HSE06 predicts that MgLiTeI (P3m1) has a computed smallest direct gap of 3.554 eV.
HSE06 predicts that ScGa2Al2N5 (R3m) has a computed smallest direct gap of 3.796 eV.
PBEsol gives In3AlPAsSb2 (Cm) a G_H of 25.96 GPa, a VRH Young's modulus of 67.04 GPa, a highest Γ-point phonon frequency of the simulation cell of 371.2 1/cm, an energy relative to the composition-weighted average of In4PAsSb2 and Al4PAsSb2 in their I-42m forms of 1.441 meV atom⁻¹, a Voigt-Reuss-Hill Poisson ratio ν_VRH of 0.291 and a hardness (Vickers, empirical estimate) of 3.920 GPa.
HSE06 gives Ga2In2AsP2Sb (P2) (at 2 GPa) a computed band gap of 0.7 eV.